HSE06 hybrid DFT gives Na2AuCoO4 (Amm2) (remark: not the ground state) a unit cell dimension a of 5.642 Å, a lattice constant b of 3.676 Å and a unit cell dimension c of 11.07 Å.